First-principles data

When La2Co17 [R-3m] is calculated with HSE12s, the computed bandgap is 0.00 eV.